At the PBEsol on r²SCAN geometries level, Cu on W's site in WN [Pm-3m] (remark: not checked against measurements) shows a solution energy of Cu relative to bulk Cu and bulk W of 3.21 eV.
At the LC-ωPBE-D3(BJ)/SMD//B3LYP-D4 with no outer waters and a literature proton hydration energy level, [RuO(OH)₄] = [RuO₃(OH)(H₂O)]⁻ + H⁺ in aqueous solution (remark: the same calculation in ωB97M-V/SMD missed its lab check; the method's mean absolute error on like measurements is 4.1 log units) shows a negative base-10 logarithm of the acid dissociation constant at 25 °C of 9.0.
According to DFT-HSE06, Cr_Se point defect in suspended monolayer 2H-MoSe₂ has a most stable charge state for EF at midgap of 0.00 e, a stable charge state, max. of 1 e and a minimum stable charge state of -1 e.
According to ωB97M-V//ωB97X-D3(BJ), the reaction AlHFCl⁺(g) → AlHF(g) + Cl⁺(g) (remark: not checked against measurements) has a D(0 K) of 6.67 eV.